binary-encounter-Bethe (BEB) theory on Hartree-Fock orbitals with an ωB97M-V threshold predicts that gaseous MnCp(CO)2(PF3) (name: dicarbonyl(cyclopentadienyl)(trifluorophosphine)manganese) (remark: not checked against measurements; its ionization threshold is unsure) has an electron-impact total ionization cross section (TICS) at 50 eV of 20.1 Å², an electron-impact total ionization cross section (TICS) at 70 eV of 22.6 Å², an electron-impact total ionization cross section (TICS) at 100 eV of 23.3 Å², an electron-impact total ionization cross section (TICS) at 200 eV of 20.2 Å², an electron-impact total ionization cross section (TICS) at 500 eV of 12.8 Å² and an electron-impact total ionization cross section (TICS) at 1000 eV of 7.99 Å².
binary-encounter-Bethe (BEB) theory on G0W0 levels//ωB97X-D3(BJ) predicts that gaseous GeEt (name: ethylgermanium) (remark: not checked against measurements) has an electron-impact total ionization cross section (TICS) at 50 eV of 10.6 Å², an electron-impact total ionization cross section (TICS) at 70 eV of 10.6 Å², an electron-impact total ionization cross section (TICS) at 100 eV of 9.86 Å², an electron-impact total ionization cross section (TICS) at 200 eV of 7.36 Å², an electron-impact total ionization cross section (TICS) at 500 eV of 4.12 Å² and an electron-impact total ionization cross section (TICS) at 1000 eV of 2.45 Å².
binary-encounter-Bethe (BEB) theory on G0W0 levels//ωB97X-D3(BJ) predicts that gaseous Sn(iPr)(NMe2)2 (name: bis(dimethylamido)(isopropyl)tin) (remark: not checked against measurements) has an electron-impact total ionization cross section (TICS) at 50 eV of 30.5 Å², an electron-impact total ionization cross section (TICS) at 70 eV of 31.7 Å², an electron-impact total ionization cross section (TICS) at 100 eV of 30.4 Å², an electron-impact total ionization cross section (TICS) at 200 eV of 23.6 Å², an electron-impact total ionization cross section (TICS) at 500 eV of 13.6 Å² and an electron-impact total ionization cross section (TICS) at 1000 eV of 8.18 Å².
binary-encounter-Bethe (BEB) theory on Hartree-Fock orbitals with an ωB97M-V threshold predicts that gaseous Cr(CO)5(NH3) (name: amminepentacarbonylchromium) (remark: not checked against measurements; its ionization threshold is unsure) has an electron-impact total ionization cross section (TICS) at 50 eV of 17.0 Å², an electron-impact total ionization cross section (TICS) at 70 eV of 19.2 Å², an electron-impact total ionization cross section (TICS) at 100 eV of 19.8 Å², an electron-impact total ionization cross section (TICS) at 200 eV of 17.2 Å², an electron-impact total ionization cross section (TICS) at 500 eV of 10.9 Å² and an electron-impact total ionization cross section (TICS) at 1000 eV of 6.80 Å².
binary-encounter-Bethe (BEB) theory on G0W0 levels//ωB97X-D3(BJ) predicts that gaseous Zr(MeCp)2 (name: bis(methylcyclopentadienyl)zirconium) (remark: not checked against measurements) has an electron-impact total ionization cross section (TICS) at 50 eV of 37.1 Å², an electron-impact total ionization cross section (TICS) at 70 eV of 38.2 Å², an electron-impact total ionization cross section (TICS) at 100 eV of 36.4 Å², an electron-impact total ionization cross section (TICS) at 200 eV of 28.1 Å², an electron-impact total ionization cross section (TICS) at 500 eV of 16.2 Å² and an electron-impact total ionization cross section (TICS) at 1000 eV of 9.75 Å².
binary-encounter-Bethe (BEB) theory on G0W0 levels//ωB97X-D3(BJ) predicts that gaseous Ta(OEt)3 (name: triethoxotantalum) (remark: not checked against measurements) has an electron-impact total ionization cross section (TICS) at 50 eV of 28.3 Å², an electron-impact total ionization cross section (TICS) at 70 eV of 29.7 Å², an electron-impact total ionization cross section (TICS) at 100 eV of 28.9 Å², an electron-impact total ionization cross section (TICS) at 200 eV of 23.0 Å², an electron-impact total ionization cross section (TICS) at 500 eV of 13.6 Å² and an electron-impact total ionization cross section (TICS) at 1000 eV of 8.27 Å².
binary-encounter-Bethe (BEB) theory on G0W0 levels//ωB97X-D3(BJ) predicts that gaseous InMe(AsH3) (name: (arsine)(methyl)indium) (remark: not checked against measurements) has an electron-impact total ionization cross section (TICS) at 50 eV of 13.9 Å², an electron-impact total ionization cross section (TICS) at 70 eV of 14.1 Å², an electron-impact total ionization cross section (TICS) at 100 eV of 13.3 Å², an electron-impact total ionization cross section (TICS) at 200 eV of 10.2 Å², an electron-impact total ionization cross section (TICS) at 500 eV of 5.94 Å² and an electron-impact total ionization cross section (TICS) at 1000 eV of 3.61 Å².
binary-encounter-Bethe (BEB) theory on G0W0 levels//ωB97X-D3(BJ) predicts that gaseous Ni(CO)3(PMe3) (name: tricarbonyl(trimethylphosphine)nickel) (remark: not checked against measurements) has an electron-impact total ionization cross section (TICS) at 50 eV of 23.4 Å², an electron-impact total ionization cross section (TICS) at 70 eV of 25.6 Å², an electron-impact total ionization cross section (TICS) at 100 eV of 25.9 Å², an electron-impact total ionization cross section (TICS) at 200 eV of 22.0 Å², an electron-impact total ionization cross section (TICS) at 500 eV of 13.8 Å² and an electron-impact total ionization cross section (TICS) at 1000 eV of 8.62 Å².
binary-encounter-Bethe (BEB) theory on G0W0 levels//ωB97X-D3(BJ) predicts that gaseous Hf(NH2)(NMe2)3 (name: amidotris(dimethylamido)hafnium) (remark: not checked against measurements) has an electron-impact total ionization cross section (TICS) at 50 eV of 33.1 Å², an electron-impact total ionization cross section (TICS) at 70 eV of 34.8 Å², an electron-impact total ionization cross section (TICS) at 100 eV of 33.7 Å², an electron-impact total ionization cross section (TICS) at 200 eV of 26.6 Å², an electron-impact total ionization cross section (TICS) at 500 eV of 15.5 Å² and an electron-impact total ionization cross section (TICS) at 1000 eV of 9.39 Å².
binary-encounter-Bethe (BEB) theory on G0W0 levels//ωB97X-D3(BJ) gives gaseous LuH (name: lutetium monohydride) (remark: not checked against measurements) an electron-impact total ionization cross section (TICS) at 50 eV of 6.43 Å², an electron-impact total ionization cross section (TICS) at 70 eV of 6.37 Å², an electron-impact total ionization cross section (TICS) at 100 eV of 6.01 Å², an electron-impact total ionization cross section (TICS) at 200 eV of 4.84 Å², an electron-impact total ionization cross section (TICS) at 500 eV of 3.21 Å² and an electron-impact total ionization cross section (TICS) at 1000 eV of 2.20 Å².
binary-encounter-Bethe (BEB) theory on G0W0 levels//ωB97X-D3(BJ) gives gaseous ReO (name: rhenium monoxide) (remark: not checked against measurements; a ground state's spin is unsure; lacks the spin-orbit correction) an electron-impact total ionization cross section (TICS) at 50 eV of 7.56 Å², an electron-impact total ionization cross section (TICS) at 70 eV of 7.79 Å², an electron-impact total ionization cross section (TICS) at 100 eV of 7.52 Å², an electron-impact total ionization cross section (TICS) at 200 eV of 6.02 Å², an electron-impact total ionization cross section (TICS) at 500 eV of 3.59 Å² and an electron-impact total ionization cross section (TICS) at 1000 eV of 2.19 Å².
binary-encounter-Bethe (BEB) theory on G0W0 levels//ωB97X-D3(BJ) predicts that gaseous La(OH)2 (name: dihydroxolanthanum) (remark: not checked against measurements) has an electron-impact total ionization cross section (TICS) at 50 eV of 10.9 Å², an electron-impact total ionization cross section (TICS) at 70 eV of 11.2 Å², an electron-impact total ionization cross section (TICS) at 100 eV of 10.7 Å², an electron-impact total ionization cross section (TICS) at 200 eV of 8.46 Å², an electron-impact total ionization cross section (TICS) at 500 eV of 4.99 Å² and an electron-impact total ionization cross section (TICS) at 1000 eV of 3.03 Å².
binary-encounter-Bethe (BEB) theory on G0W0 levels//ωB97X-D3(BJ) gives gaseous HfMe(NMe2) (name: (dimethylamido)(methyl)hafnium) (remark: not checked against measurements; the spin-orbit correction may lower a closed shell slightly too much) an electron-impact total ionization cross section (TICS) at 50 eV of 18.2 Å², an electron-impact total ionization cross section (TICS) at 70 eV of 18.5 Å², an electron-impact total ionization cross section (TICS) at 100 eV of 17.5 Å², an electron-impact total ionization cross section (TICS) at 200 eV of 13.5 Å², an electron-impact total ionization cross section (TICS) at 500 eV of 7.72 Å² and an electron-impact total ionization cross section (TICS) at 1000 eV of 4.64 Å².
binary-encounter-Bethe (BEB) theory on G0W0 levels//ωB97X-D3(BJ) gives gaseous SiCp (name: (cyclopentadienyl)silicon) (remark: not checked against measurements) an electron-impact total ionization cross section (TICS) at 50 eV of 16.1 Å², an electron-impact total ionization cross section (TICS) at 70 eV of 16.4 Å², an electron-impact total ionization cross section (TICS) at 100 eV of 15.5 Å², an electron-impact total ionization cross section (TICS) at 200 eV of 11.8 Å², an electron-impact total ionization cross section (TICS) at 500 eV of 6.70 Å² and an electron-impact total ionization cross section (TICS) at 1000 eV of 4.01 Å².
binary-encounter-Bethe (BEB) theory on G0W0 levels//ωB97X-D3(BJ) gives gaseous GaHMe (name: hydrido(methyl)gallium) (remark: not checked against measurements) an electron-impact total ionization cross section (TICS) at 50 eV of 7.13 Å², an electron-impact total ionization cross section (TICS) at 70 eV of 7.35 Å², an electron-impact total ionization cross section (TICS) at 100 eV of 7.04 Å², an electron-impact total ionization cross section (TICS) at 200 eV of 5.62 Å², an electron-impact total ionization cross section (TICS) at 500 eV of 3.47 Å² and an electron-impact total ionization cross section (TICS) at 1000 eV of 2.19 Å².
binary-encounter-Bethe (BEB) theory on G0W0 levels//ωB97X-D3(BJ) gives gaseous MoCp2(OH) (name: bis(cyclopentadienyl)(hydroxo)molybdenum) (remark: not checked against measurements) an electron-impact total ionization cross section (TICS) at 50 eV of 32.6 Å², an electron-impact total ionization cross section (TICS) at 70 eV of 34.0 Å², an electron-impact total ionization cross section (TICS) at 100 eV of 32.8 Å², an electron-impact total ionization cross section (TICS) at 200 eV of 25.9 Å², an electron-impact total ionization cross section (TICS) at 500 eV of 15.1 Å² and an electron-impact total ionization cross section (TICS) at 1000 eV of 9.14 Å².
binary-encounter-Bethe (BEB) theory on G0W0 levels//ωB97X-D3(BJ) predicts that gaseous RhH(CO)2 (name: dicarbonylhydridorhodium) (remark: not checked against measurements) has an electron-impact total ionization cross section (TICS) at 50 eV of 12.3 Å², an electron-impact total ionization cross section (TICS) at 70 eV of 13.3 Å², an electron-impact total ionization cross section (TICS) at 100 eV of 13.2 Å², an electron-impact total ionization cross section (TICS) at 200 eV of 11.0 Å², an electron-impact total ionization cross section (TICS) at 500 eV of 6.77 Å² and an electron-impact total ionization cross section (TICS) at 1000 eV of 4.18 Å².
binary-encounter-Bethe (BEB) theory on Hartree-Fock orbitals with an ωB97M-V threshold predicts that gaseous LaH(NEtMe)2 (name: bis(ethylmethylamido)hydridolanthanum) (remark: not checked against measurements) has an electron-impact total ionization cross section (TICS) at 50 eV of 25.6 Å², an electron-impact total ionization cross section (TICS) at 70 eV of 27.0 Å², an electron-impact total ionization cross section (TICS) at 100 eV of 26.1 Å², an electron-impact total ionization cross section (TICS) at 200 eV of 20.6 Å², an electron-impact total ionization cross section (TICS) at 500 eV of 12.0 Å² and an electron-impact total ionization cross section (TICS) at 1000 eV of 7.25 Å².
binary-encounter-Bethe (BEB) theory on G0W0 levels//ωB97X-D3(BJ) gives gaseous Co(CO)(NO)(PMe3) (name: carbonyl(nitrosyl)(trimethylphosphine)cobalt) (remark: not checked against measurements; spin-contaminated) an electron-impact total ionization cross section (TICS) at 50 eV of 21.7 Å², an electron-impact total ionization cross section (TICS) at 70 eV of 23.6 Å², an electron-impact total ionization cross section (TICS) at 100 eV of 23.6 Å², an electron-impact total ionization cross section (TICS) at 200 eV of 19.8 Å², an electron-impact total ionization cross section (TICS) at 500 eV of 12.3 Å² and an electron-impact total ionization cross section (TICS) at 1000 eV of 7.66 Å².
binary-encounter-Bethe (BEB) theory on G0W0 levels//ωB97X-D3(BJ) predicts that gaseous BH(AsH3) (name: (arsine)hydridoboron) (remark: not checked against measurements; a ground state's spin is unsure; a species has a lower, rearranged form) has an electron-impact total ionization cross section (TICS) at 50 eV of 8.52 Å², an electron-impact total ionization cross section (TICS) at 70 eV of 8.43 Å², an electron-impact total ionization cross section (TICS) at 100 eV of 7.73 Å², an electron-impact total ionization cross section (TICS) at 200 eV of 5.64 Å², an electron-impact total ionization cross section (TICS) at 500 eV of 3.10 Å² and an electron-impact total ionization cross section (TICS) at 1000 eV of 1.83 Å².
binary-encounter-Bethe (BEB) theory on G0W0 levels//ωB97X-D3(BJ) gives gaseous ZrCpF (name: (cyclopentadienyl)fluorozirconium) (remark: not checked against measurements) an electron-impact total ionization cross section (TICS) at 50 eV of 17.7 Å², an electron-impact total ionization cross section (TICS) at 70 eV of 18.6 Å², an electron-impact total ionization cross section (TICS) at 100 eV of 18.0 Å², an electron-impact total ionization cross section (TICS) at 200 eV of 14.3 Å², an electron-impact total ionization cross section (TICS) at 500 eV of 8.46 Å² and an electron-impact total ionization cross section (TICS) at 1000 eV of 5.15 Å².
binary-encounter-Bethe (BEB) theory on G0W0 levels//ωB97X-D3(BJ) gives gaseous PtCl2(tmeda) (name: dichloro(tetramethylethylenediamine)platinum) (remark: not checked against measurements) an electron-impact total ionization cross section (TICS) at 50 eV of 36.8 Å², an electron-impact total ionization cross section (TICS) at 70 eV of 38.4 Å², an electron-impact total ionization cross section (TICS) at 100 eV of 37.0 Å², an electron-impact total ionization cross section (TICS) at 200 eV of 29.1 Å², an electron-impact total ionization cross section (TICS) at 500 eV of 17.0 Å² and an electron-impact total ionization cross section (TICS) at 1000 eV of 10.2 Å².
binary-encounter-Bethe (BEB) theory on G0W0 levels//ωB97X-D3(BJ) predicts that gaseous InH(NH2) (name: amidohydridoindium) (remark: not checked against measurements) has an electron-impact total ionization cross section (TICS) at 50 eV of 7.75 Å², an electron-impact total ionization cross section (TICS) at 70 eV of 8.11 Å², an electron-impact total ionization cross section (TICS) at 100 eV of 7.89 Å², an electron-impact total ionization cross section (TICS) at 200 eV of 6.42 Å², an electron-impact total ionization cross section (TICS) at 500 eV of 3.92 Å² and an electron-impact total ionization cross section (TICS) at 1000 eV of 2.43 Å².
binary-encounter-Bethe (BEB) theory on G0W0 levels//ωB97X-D3(BJ) gives gaseous ScF2 (name: scandium difluoride) (remark: not checked against measurements) an electron-impact total ionization cross section (TICS) at 50 eV of 5.56 Å², an electron-impact total ionization cross section (TICS) at 70 eV of 6.17 Å², an electron-impact total ionization cross section (TICS) at 100 eV of 6.35 Å², an electron-impact total ionization cross section (TICS) at 200 eV of 5.56 Å², an electron-impact total ionization cross section (TICS) at 500 eV of 3.56 Å² and an electron-impact total ionization cross section (TICS) at 1000 eV of 2.24 Å².
binary-encounter-Bethe (BEB) theory on G0W0 levels//ωB97X-D3(BJ) predicts that gaseous ZrF2(OH) (name: difluoro(hydroxo)zirconium) (remark: not checked against measurements) has an electron-impact total ionization cross section (TICS) at 50 eV of 7.80 Å², an electron-impact total ionization cross section (TICS) at 70 eV of 8.70 Å², an electron-impact total ionization cross section (TICS) at 100 eV of 8.95 Å², an electron-impact total ionization cross section (TICS) at 200 eV of 7.77 Å², an electron-impact total ionization cross section (TICS) at 500 eV of 4.93 Å² and an electron-impact total ionization cross section (TICS) at 1000 eV of 3.09 Å².
binary-encounter-Bethe (BEB) theory on G0W0 levels//ωB97X-D3(BJ) gives gaseous Cu(NHMe) (name: (methylamido)copper) (remark: not checked against measurements) an electron-impact total ionization cross section (TICS) at 50 eV of 9.34 Å², an electron-impact total ionization cross section (TICS) at 70 eV of 10.1 Å², an electron-impact total ionization cross section (TICS) at 100 eV of 10.2 Å², an electron-impact total ionization cross section (TICS) at 200 eV of 8.93 Å², an electron-impact total ionization cross section (TICS) at 500 eV of 5.88 Å² and an electron-impact total ionization cross section (TICS) at 1000 eV of 3.78 Å².
binary-encounter-Bethe (BEB) theory on G0W0 levels//ωB97X-D3(BJ) gives gaseous AlCl(NH3) (name: amminechloroaluminium) (remark: not checked against measurements) an electron-impact total ionization cross section (TICS) at 50 eV of 10.9 Å², an electron-impact total ionization cross section (TICS) at 70 eV of 10.9 Å², an electron-impact total ionization cross section (TICS) at 100 eV of 10.1 Å², an electron-impact total ionization cross section (TICS) at 200 eV of 7.55 Å², an electron-impact total ionization cross section (TICS) at 500 eV of 4.23 Å² and an electron-impact total ionization cross section (TICS) at 1000 eV of 2.52 Å².
binary-encounter-Bethe (BEB) theory on G0W0 levels//ωB97X-D3(BJ) gives gaseous CH2OMe (name: methoxymethyl radical) (remark: not checked against measurements) an electron-impact total ionization cross section (TICS) at 50 eV of 6.94 Å², an electron-impact total ionization cross section (TICS) at 70 eV of 7.51 Å², an electron-impact total ionization cross section (TICS) at 100 eV of 7.44 Å², an electron-impact total ionization cross section (TICS) at 200 eV of 6.06 Å², an electron-impact total ionization cross section (TICS) at 500 eV of 3.62 Å² and an electron-impact total ionization cross section (TICS) at 1000 eV of 2.21 Å².
binary-encounter-Bethe (BEB) theory on G0W0 levels//ωB97X-D3(BJ) predicts that gaseous MoCp2Cl2 (name: dichlorobis(cyclopentadienyl)molybdenum) (remark: not checked against measurements) has an electron-impact total ionization cross section (TICS) at 50 eV of 36.8 Å², an electron-impact total ionization cross section (TICS) at 70 eV of 38.1 Å², an electron-impact total ionization cross section (TICS) at 100 eV of 36.5 Å², an electron-impact total ionization cross section (TICS) at 200 eV of 28.3 Å², an electron-impact total ionization cross section (TICS) at 500 eV of 16.4 Å² and an electron-impact total ionization cross section (TICS) at 1000 eV of 9.85 Å².
binary-encounter-Bethe (BEB) theory on G0W0 levels//ωB97X-D3(BJ) predicts that gaseous HfEt(NMe2)2 (name: bis(dimethylamido)(ethyl)hafnium) (remark: not checked against measurements) has an electron-impact total ionization cross section (TICS) at 50 eV of 28.9 Å², an electron-impact total ionization cross section (TICS) at 70 eV of 30.0 Å², an electron-impact total ionization cross section (TICS) at 100 eV of 28.8 Å², an electron-impact total ionization cross section (TICS) at 200 eV of 22.4 Å², an electron-impact total ionization cross section (TICS) at 500 eV of 13.0 Å² and an electron-impact total ionization cross section (TICS) at 1000 eV of 7.84 Å².
binary-encounter-Bethe (BEB) theory on G0W0 levels//ωB97X-D3(BJ) gives gaseous MnBr(CO) (name: bromo(carbonyl)manganese) (remark: not checked against measurements) an electron-impact total ionization cross section (TICS) at 50 eV of 10.4 Å², an electron-impact total ionization cross section (TICS) at 70 eV of 11.1 Å², an electron-impact total ionization cross section (TICS) at 100 eV of 10.9 Å², an electron-impact total ionization cross section (TICS) at 200 eV of 9.02 Å², an electron-impact total ionization cross section (TICS) at 500 eV of 5.55 Å² and an electron-impact total ionization cross section (TICS) at 1000 eV of 3.44 Å².
binary-encounter-Bethe (BEB) theory on Hartree-Fock orbitals with an ωB97M-V threshold predicts that gaseous Mg(NHMe)(NEtMe) (name: (ethylmethylamido)(methylamido)magnesium) (remark: not checked against measurements) has an electron-impact total ionization cross section (TICS) at 50 eV of 17.9 Å², an electron-impact total ionization cross section (TICS) at 70 eV of 18.8 Å², an electron-impact total ionization cross section (TICS) at 100 eV of 18.2 Å², an electron-impact total ionization cross section (TICS) at 200 eV of 14.3 Å², an electron-impact total ionization cross section (TICS) at 500 eV of 8.31 Å² and an electron-impact total ionization cross section (TICS) at 1000 eV of 5.02 Å².